otherwise Cl-covered Si(001)-2×1, reaction SiH2Cl2(g) → SiH2Cl* + Cl* (dissociative adsorption) at the two atoms of one dimer (bare Si and bare Si), 2.36 nm² cell
functional: transition-state theory on rev-vdW-DF2//r2SCAN+rVV10
remark: r2SCAN+rVV10 missed its lab check on barriers
log₁₀ of the rate of crossing the barrier from the gas, per free site, in s⁻¹, at p = 1 Torr and T = 400 °C: 4.1
log₁₀ of the rate of crossing the barrier from the gas, per free site, in s⁻¹, at p = 1 Torr and T = 600 °C: 3.5
log₁₀ of the rate of crossing the barrier from the gas, per free site, in s⁻¹, at p = 1 Torr and T = 800 °C: 3.1
log₁₀ of the rate of crossing the barrier from the gas, per free site, in s⁻¹, at p = 1 Torr and T = 1000 °C: 2.9
common logarithm of the rate constant in s⁻¹ for the adsorbed reactant to cross the barrier at 400 °C: 11.1
common logarithm of the rate constant in s⁻¹ for the adsorbed reactant to cross the barrier at 600 °C: 11.4

rutile TiO2, (111) film at 25% of the full misfit strain on MoO2, space group C2/c
functional: r2SCAN+rVV10
remark: not checked against measurements
fractional contribution of oxygen to the valence band edge: 0.96
fractional contribution of titanium to the conduction band edge: 0.96

Si-N cleavage in SiH(NH2)2-NHSiH3 (cluster model of H-rich nitride or polysilazane, water as reactant and solvent, assisted by H3PO4), 3 additional explicit water molecules, 1 M etchant, associative mechanism
functional: ωB97M-V/SMD//B3LYP-D4
remark: this method missed its lab check
Gibbs free energy of association of the separated reactants into the reactant complex at 25 °C: -2.3 kJ/mol
relative Gibbs energy of TS1 (Si-O formation, 25 °C, separated reactants taken as zero): 4.4 kJ/mol
Gibbs energy change from the separated reactants to the first intermediate (adduct) at 25 °C: -29.9 kJ/mol
Gibbs free energy of TS2 (2 H transfers) relative to the separated reactants at 25 °C: -2.7 kJ/mol
ΔG of the second intermediate vs. separated reactants (adduct, 25 °C): -67.5 kJ/mol
relative Gibbs energy of the third transition state (Si-O bond formation, 25 °C, separated reactants = 0): -28.0 kJ/mol

gas-phase dissociative electron attachment e⁻ + HfCl3(OEt) → HfCl2(OEt) + Cl⁻
functional: r2SCAN-D4//ωB97X-D3(BJ)
remark: not checked against measurements
thermochemical threshold at 0 K: 1.72 eV

ZrN (space group Fm-3m), random distribution of nitrogen vacancies, defect-to-lattice-site ratio 5.8:100, corresponding to 12% of the nitrogen positions
functional: GGA-PBEsol
smallest nearest-neighbour separation between nitrogen atoms: 3.19 angstrom
minimum N–Zr nearest-neighbor distance: 2.19 angstrom
smallest nearest-neighbour separation between zirconium atoms: 3.08 angstrom

hexagonal BaTiS3 (space group P63/mmc), structure optimized with r2SCAN
functional: r2SCAN with spin–orbit coupling
remark: its Fermi surface is small, so slight doping could change this greatly; it has a gap, or nearly one, in some functional, so may be no metal
a-axis ρ₀λ figure of merit in the constant-mean-free-path approximation: 548 ×10⁻¹⁶ Ω m²
ρ₀λ product along c (constant mean free path approximation): 459 ×10⁻¹⁶ Ω m²
ρ_0λ from the directionally averaged conductivity in the constant-mean-free-path approximation: 515 ×10⁻¹⁶ Ω m²

Ge-Ge bond-breaking step in germanium etching by aqueous F⁻ (cluster model GeHF2-GeH3), 3 additional explicit water molecules, 1 M etchant, associative mechanism
functional: PBE0-D3(BJ)/SMD//B3LYP-D4
remark: this method missed its lab check; no saddle was found, so a constrained structure stands in for it; in ωB97M-V/SMD it lies below a neighboring minimum, so is no barrier from that side
relative Gibbs energy of TS1 (Ge-F formation, 25 °C, separated reactants taken as zero): 34.7 kJ/mol

Mo(CH2CHCH2)(CO)2 adsorbate on Mo(110)
functional: RPBE//rev-vdW-DF2
remark: the same calculation in rev-vdW-DF2 missed its lab check
formation energy referenced to solid Mo and gas-phase CH4, H2O and H2: 5.64 eV

the gas-phase dissociation CHCl2Br → CCl2Br + H
functional: PBE0-D3(BJ)//ωB97X-D3(BJ)
remark: not checked against measurements
D_0: 3.75 eV

rhombohedral YOF (space group R-3m), interstitial Ru
functional: r2SCAN with HSE06 band edges
remark: a lower state may be missing
q_min (lowest stable charge state): -2 e

gaseous phenol
functional: ωB97X-D3(BJ)
q_Hirshfeld(OH group): -0.02 e
charge from Hirshfeld population analysis on the C atom with no H attached: 0.06 e
minimum Hirshfeld group charge q(CH): -0.03 e
most positive Hirshfeld charge on a single CH group: -0.01 e

InGaZnO4 (amorphous, low density, 4.75 g/cm³), O atom (bonded to 1 In, 1 Ga and 1 Zn; 3.48 Å from the defect) at interstitial H (charge -1; as a hydroxyl; nearest metals Zn at 2.5 Å, Zn at 2.5 Å, Zn at 3.2 Å, Ga at 3.6 Å and In at 3.6 Å)
functional: LAK on r2SCAN geometries
remark: such values missed their lab check; a learned potential made the glass; metals trap two of the electrons, and in HSE06 such forms are almost never as stable as charge +1
nuclear quadrupole coupling constant C_Q of ¹⁷O: 4.19 MHz

gas-phase reaction Hf(NH2)2(NMe2)2 → Hf(NH2)(NMe2)2 + NH2
functional: a collision-limit estimate on CCSD(T)//PBE0-D3(BJ)
remark: not checked against measurements
log10 of the upper limit to the high-pressure-limit rate constant (s⁻¹) at 200 °C: -30.4
log10 of the upper limit to the high-pressure-limit rate constant (s⁻¹) at 300 °C: -22.0
log10 of the upper limit to the high-pressure-limit rate constant (s⁻¹) at 400 °C: -16.1

amorphous HfO2 surface bearing 6.7 OH groups per nm², reaction O-H* + HfCp(NMe2)3 → O-Hf(C5H5)(NMe2)2* + HNMe2 (HfCp(NMe2)3 = (cyclopentadienyl)tris(dimethylamido)hafnium) at a full inhibitor layer of butanoic acid (bound by nPrCOOH + OH* → C4H7O2* + H2O; 5.0 per nm²), 1.19 nm² supercell, gas pressure 10 Pa
functional: transition-state theory on HSE06-D3(BJ)//r2SCAN+rVV10
remark: not checked against measurements; from a constrained structure, not a true saddle; one patch of a glass that a learned potential made; the final products' energy is unknown; with estimated vibrations
log10 of the net turnover frequency in s⁻¹ at 150 °C, neglecting competing reactions: -105.0
log10 of the net turnover frequency in s⁻¹ at 250 °C, neglecting competing reactions: -86.3
log10 of the net turnover frequency in s⁻¹ at 350 °C, neglecting competing reactions: -73.6

clean (100) surface of TiN, reaction HfCl4 → HfCl3* + Cl* (dissociative adsorption), periodic surface cell, 1.16 nm²
functional: transition-state theory on rev-vdW-DF2//r2SCAN+rVV10
remark: r2SCAN+rVV10 missed its lab check on barriers; its electronic state is in doubt
common logarithm of the rate constant in s⁻¹ for the adsorbed reactant to cross the barrier at 100 °C: -7.1
common logarithm of the rate constant in s⁻¹ for the adsorbed reactant to cross the barrier at 200 °C: -2.8
common logarithm of the rate constant in s⁻¹ for the adsorbed reactant to cross the barrier at 300 °C: 0.0
common logarithm of the rate constant in s⁻¹ for the adsorbed reactant to cross the barrier at 400 °C: 2.0

Si-rich a-SiN:H with 13 at.% H (Si52N56H16 model), reaction Si-N + H2 → Si-H + H-N of one molecule with one Si-N bond, one bond picked for low E_TS, r = 1.79 Å, attacked Si coordination: 2 N + 2 Si, leaving N coordination: 3 Si at 112°/115° to the bond
functional: transition-state theory on r2SCAN+rVV10
remark: not checked against measurements; the glass is a bond-switching model; the attacked bond doesn't fully break; no tunnelling or back reaction
pre-exponential factor including the ZPE term at 900 °C (log10 of the value in s⁻¹): 12.1

wurtzite ZnO (space group P63mc), vacancy of O next to interstitial H, net spin 1 μB at charge +2 and 0 μB at charge +1, in a metastable form at charge +1
functional: r²SCAN
remark: one charge is never the lowest (negative U); the pair isn't bound at some charges; one charge would lose its carrier to a band; such barriers missed their lab check, and real ones can be far lower
classical electron trapping barrier from configuration-coordinate potential energy curves, defect charge +2 before capture: 0.04 eV
height of the crossing point above the initial-state minimum in the configuration coordinate diagram, hole capture at q = +1: 0.28 eV

perovskite SrHfO3 supercell of 8 formula units with 1 Hf replaced by Ga and another 1 by Ta, stress-free P-1 cell, most stable atomic arrangement found
functional: HSE06 on r2SCAN+rVV10 geometries
remark: not checked against measurements
calculated E_g: 5.06 eV

bulk LaF3 (space group P-3c1), etch reaction LaF3(s) + HNMe2(g) → LaF2(NMe2)(g) + HF(g)
functional: RPBE//r2SCAN+rVV10
remark: only r2SCAN+rVV10 has a lab check's verdict
overall reaction energy per atom removed: 3.91 eV

N on the O site of an amorphous Al2O3 film stacked between W(110) electrodes, interface 1, 1.4 Å from the electrode's outermost plane, site bonded to 1 Al and 3 W, 8.8×10¹³ /cm²
functional: GGA-PBEsol
remark: one site in one model; not checked against measurements
formation energy with the electron reservoir at the electrode Fermi level and N2 and O2 molecules as the atomic reservoirs: 1.94 eV

H3PO4-assisted Si-O hydrolysis step in aqueous etching of SiO2 (modeled by the Si(OSiH3)3-OSiH3 cluster), adduct-free direct pathway, 1 M etchant, 3 added explicit waters
functional: ωB97M-V/SMD//B3LYP-D4
remark: this method missed its lab check
reactant complex (RC) electronic energy relative to infinitely separated reactants: -38.6 kJ/mol
electronic energy of the transition state relative to the separated reactants (Si-O forms, Si-O breaks and 4 H transfers): 33.9 kJ/mol
E_el(product complex) − E_el(separated reactants): -35.1 kJ/mol

the gas-phase dissociative electron attachment e⁻ + InCl(NMe2)2 → In(NMe2)2⁻ + Cl
functional: r2SCAN-D4//ωB97X-D3(BJ)
remark: not checked against measurements
thermochemical threshold at 0 K: 1.93 eV

gaseous SeH(OiPr)⁻, doublet, anion of: hydrido(isopropoxo)selenium
functional: ωB97X-D3(BJ)
central atom–ligand distance d(Se–H): 1.465 angstrom
Se-O internuclear distance: 2.426 angstrom
θ_H-Se-O: 81 °

gas-phase dissociation MoO2(acac)⁻ → MoO2 + acac⁻, acac: acetylacetonato
functional: ωB97M-V//ωB97X-D3(BJ)
remark: not checked against measurements; a ground state's spin is unsure
energy change on dissociation at 0 K: 3.81 eV